Computed values

GGA-PBE predicts that AlIrRuTi (P4mm) (-1.5% uniaxial strain along [001]) (remark: without LO-TO splitting) has a highest phonon wavenumber at q = 0 (without LO–TO splitting) of 415 cm⁻¹.
MEAM (force field) gives CSi<sub>2</sub> (C2/m) (-2.4% biaxial strain in the (100) plane) a volume per atom of 12.8 Å³/atom.
LDA predicts that Al<sub>5</sub>InSb<sub>6</sub> (P31m) (+2% biaxial strain in the (0001) plane) has a ΔE vs. the undeformed cell of 8.440 meV per atom and an average of the two in-plane principal stresses (tension taken as positive) of 2.238 GPa.
GGA-PBEsol predicts that a sheet of GeBiSbTe4 has an a-axis length of 4.226 Å, a mean NN distance of 2.971 Å, a z<sub>max</sub> − z<sub>min</sub> of the atomic positions of 11.04 Å, a minimum first-shell coordination distance d<sub>min</sub> of Ge of 2.807 Å and a longest Ge–X distance (X = first-shell neighbor) of 2.807 Å.